Computed values

With PBEsol on HSE06 geometries, we obtain for Sn on the Ga site next to Ca on the Ga site (Sn_{Ga}–Ca_{Ga}) in α-gallium(III) nitride (charge +1, spin 1/2, about C1 symmetry, nucleus: Ga with 4 N at 1.92 to 1.95 Å, 1.95 Å from the atom with the most spin) (remark: the isotropic part lacks core polarization) an isotropic hyperfine parameter a(⁶⁹Ga) of -56.8 MHz and a b(⁶⁹Ga) (axial hf term, A∥ = a + 2b) of 2.28 MHz.
With r²SCAN on HSE06 geometries, we obtain for Mg on the Ga site next to In on the Ga site (Mg_{Ga}–In_{Ga}) in beta-gallium(III) oxide (charge +1, spin 1, on the Ga site with 6 O at a mean 2.00 Å and the Ga site with 6 O at a mean 2.00 Å, about C1 symmetry, nucleus: Ga with 6 O at 1.93 to 2.10 Å, 4.93 Å from the atom with the most spin) (remark: the isotropic part lacks core polarization; in a test radical the isotropic part was over 25% off the all-electron value) an isotropic hyperfine parameter a(⁶⁹Ga) of -21.3 MHz and a b(⁶⁹Ga) (axial hf term, A∥ = a + 2b) of 0.29 MHz.
With HSE06, we obtain for Se on the As site next to N on the As site (Se_{As}–N_{As}) in zinc blende gallium(III) arsenide (charge 0, spin 1/2, about Cs symmetry, nucleus: Ga with 1 N at 2.04 Å, 2 As at 2.50 Å and 1 Se at 2.70 Å, with the most spin) (remark: this charge is never the stable one; the cell is far too small for this state; the isotropic part lacks core polarization) an isotropic hyperfine parameter a(⁶⁹Ga) of 1257 MHz and a b(⁶⁹Ga) (axial hf term, A∥ = a + 2b) of 1.49 MHz.